DFT results

formula	space group	system	method	result
Ge$_2$Sc$_2$Te$_5$	No. 164	-	rev-vdW-DF2	calculated density 5.645 g/cc; average nearest-neighbor distance ⟨d$_{NN}$⟩ 2.917 Å; unit cell dimension a 4.170 Å; lattice constant c 17.06 Å; average of the 6 shortest interatomic distances from the Sc site 2.954 Å
Ni$_2$H	No. 166	spins alternating (0001) planes	DFT-PBE	calculated density 8.267 g/cc; average nearest-neighbor distance ⟨d$_{NN}$⟩ 1.831 Å
In$_2$PBr	No. 187	-	rev-vdW-DF2	calculated density 3.937 g/cc; average nearest-neighbor distance ⟨d$_{NN}$⟩ 2.729 Å; unit cell dimension a 4.184 Å; lattice constant c 18.95 Å; average of the 3 shortest interatomic distances from the Br site 2.969 Å
CdZnO$_2$	No. 156	-	DFT-PBEsol	calculated density 6.241 g/cc; average nearest-neighbor distance ⟨d$_{NN}$⟩ 2.048 Å; unit cell dimension a 3.386 Å; lattice constant c 16.87 Å; average of the 4 shortest interatomic distances from the Cd site 2.167 Å
WZrSe$_4$	No. 31	-	rev-vdW-DF2	calculated density 7.279 g/cc; average nearest-neighbor distance ⟨d$_{NN}$⟩ 2.597 Å; unit cell dimension a 3.512 Å; unit cell dimension b 6.081 Å; lattice constant c 12.63 Å; average of the 6 shortest interatomic distances from the Zr site 2.666 Å
tungsten trisulfide	No. 129	at 4 GPa	DFT-PBEsol	calculated density 4.861 g/cc; average nearest-neighbor distance ⟨d$_{NN}$⟩ 2.233 Å; shortest W–X distance (X any atom) 2.175 Å
TiMo$_2$TaO$_8$	No. 25	-	r2SCAN+rVV10	calculated density 6.613 g/cc; average nearest-neighbor distance ⟨d$_{NN}$⟩ 2.017 Å; unit cell dimension a 2.851 Å; unit cell dimension b 9.667 Å; lattice constant c 4.999 Å; average of the 3 shortest interatomic distances from the O site 2.028 Å
AlB$_3$P$_4$	No. 187	-	PBE+D3(BJ)	calculated density 2.145 g/cc; average nearest-neighbor distance ⟨d$_{NN}$⟩ 1.983 Å; unit cell dimension a 3.434 Å; average of the 3 shortest interatomic distances from the P site 1.983 Å
SrMn$_2$As$_2$	No. 164	spins alternating (11-20) planes	DFT-PBEsol	calculated density 5.389 g/cc; average nearest-neighbor distance ⟨d$_{NN}$⟩ 2.586 Å
ScB7N8	Imm2	-	PBE+D3(BJ)	calculated density 2.541 g/cc; average nearest-neighbor distance ⟨d$_{NN}$⟩ 1.497 Å; unit cell dimension a 2.605 Å; unit cell dimension b 24.95 Å; lattice constant c 4.678 Å; average of the 3 shortest interatomic distances from the Sc site 1.744 Å
TaSbS5	Pm	-	DFT-PBE	calculated density 3.015 g/cc; average nearest-neighbor distance ⟨d$_{NN}$⟩ 2.321 Å; unit cell dimension a 6.797 Å; unit cell dimension b 3.749 Å; lattice constant c 10.03 Å; angle β between the conventional lattice vectors a and c 93.36 deg
YScAl2O6	P21/c	-	DFT-PBE	calculated density 4.083 g/cc; average nearest-neighbor distance ⟨d$_{NN}$⟩ 1.862 Å; unit cell dimension a 8.459 Å; unit cell dimension b 5.208 Å; lattice constant c 5.257 Å; angle β between the conventional lattice vectors a and c 94.59 deg
NbAl	No. 123	-	DFT-PBE	calculated density 5.923 g/cc; average nearest-neighbor distance ⟨d$_{NN}$⟩ 2.825 Å; unit cell dimension a 2.825 Å; lattice constant c 4.212 Å; average of the 12 shortest interatomic distances from the Nb site 2.877 Å
Na$_3$LiBr$_4$	No. 215	-	DFT-PBEsol	calculated density 2.564 g/cc; average nearest-neighbor distance ⟨d$_{NN}$⟩ 2.650 Å; unit cell dimension a 6.351 Å; average of the 4 shortest interatomic distances from the Br site 2.755 Å
Sc$_2$InN$_3$	No. 71	-	DFT-PBEsol	calculated density 5.853 g/cc; average nearest-neighbor distance ⟨d$_{NN}$⟩ 2.225 Å
Hf$_2$ZrSiO$_8$	No. 25	-	DFT (LDA)	calculated density 8.210 g/cc; average nearest-neighbor distance ⟨d$_{NN}$⟩ 1.970 Å; unit cell dimension a 3.432 Å; unit cell dimension b 3.443 Å; lattice constant c 10.34 Å; average of the 4 shortest interatomic distances from the Si site 1.898 Å